Calculated properties

Task: estimate the DFT-PBEsol result for pilsenite (Bi4Te3).
Answer: bulk modulus B_0 41 GPa

Q: What does DD-RSH-CAM give for YLuO3 (R32, No. 155) (on the lattice of YScO3)?
A: The computed E_g^dir is 7.808 eV.

Task: estimate the DFT-PBEsol result for Ti3C2N (P-3m1, No. 164).
Answer: volume per atom 9.7 Å3/atom

Q: What does rev-vdW-DF2 give for Pd2CuZn6 (P-62m, No. 189)?
A: The enthalpy of formation is -0.25 eV per atom.

Q: What does DFT-r2SCAN give for GaPV2O8 (C2/m, No. 12) (on the lattice of AlGaV2O8)?
A: The maximum atom-resolved spin moment is 0.753 Bohr magnetons.

Task: estimate the HISS+SOC result for NbPt2 (I4/mmm, No. 139).
Answer: lowest zone-center optical phonon frequency (negative if imaginary) 119.4 cm-1

Task: estimate the r2SCAN+rVV10 result for TaNb (Fd-3m).
Answer: D(E) averaged from about 0.2 eV below to about 0.2 eV above E_F 1.334 states/eV per atom and ⟨v_F⟩ 5.681 10⁵ m/s

Task: estimate the SCAN result for iridium monosilicide (P4/nmm, No. 129).
Answer: D(E) averaged from about 0.2 eV below to about 0.2 eV above E_F 0.529 states/eV per atom and ⟨v_F⟩ 5.793 10⁵ m/s

Task: estimate the rev-vdW-DF2 result for SiSSe (Cmmm) (remark: doubtful).
Answer: unit-cell parameter a 8.350 Å

Q: What does r2SCAN+D3(BJ)+SOC give for Ba4BiAsO8 (Cmmm, No. 65) (+1.5% uniaxial strain along [100], other dimensions held)?
A: The strain energy per atom is 1.956 meV/atom and the uniaxial tensile stress (negative in compression) is 2.473 GPa.

Q: What does DFT-HSE06 give for ZnBeSe2 (I-42d, No. 122) (+4.5% shear strain between [110] and [001])?
A: The computed energy band gap is 3.45 eV.

Q: What does MACE-MPA-0 (machine-learned potential) give for BaIn2Te3Se (C2, No. 5)?
A: The isotropic aggregate V_S is 1.418 km s⁻¹ and the elastic-constant Debye temperature T_D is 139.7 K.